DFT results

MgPtTeO6 (space group No. 163), 300 K | DFT-r2SCAN | median speed of heat-carrying phonons along the lowest-κ direction 1.8 km/s | median relaxation time of heat-carrying phonons along the lowest-κ direction 16 ps
YH2Br (space group No. 164), 300 K | r2SCAN+rVV10 | median v_g of heat-carrying phonons along the κ_max direction 2.0 km/s | median phonon lifetime (heat-carrying modes, κ_max direction) 11 ps